Calculated properties

When TlIrS2 [R-3m] is calculated with HSE06, the computed bandgap is 0.52 eV.

When Ni2GaBi2 [P-3m1] is calculated with r²SCAN, the crystallographic density Dx is 9.34 g/cm3, the energy relative to competing phases is 28 meV per atom, the E_coh per atom is 3.51 eV per atom and the density of states at the Fermi level is 0.37 per eV per atom.

When Ba2PdH [I41/amd] is calculated with r²SCAN, the computed bandgap is 0.00 eV.

When the (11-20) face of AcGaGe [P-6m2] is calculated with r²SCAN, the work function φ is 3.45 eV.